Computed values

We ran SevenNet-0 (machine-learned potential) on EuCa (P4/mmm) (remark: not the ground state) and found that its lowest optical phonon at the zone centre (negative if imaginary) is 76.06 cm⁻¹.
We ran PET-OMAD-S+D3(BJ) (machine-learned potential) on InGa3Se3S (P3m1) and found that its formation energy is -0.5 eV/atom.
When Hg6ZnSeTe6 (R3m) is calculated with Stillinger-Weber (force field), the lowest optical phonon at the zone centre (negative if imaginary) is 16.84 cm⁻¹.
We ran GGA-PBEsol on In4GaAs5 (R3m) and found that its volume is 27 Å³/atom.